Q: What does r2SCAN+rVV10 give for Rh2AgCu3 (P4/mmm)?
A: The V/N is 13.1 Å³/atom.

Q: What does PBEsol give for MgZnSSe (Pm, No. 6)?
A: The V/N is 22.5 Å³/atom.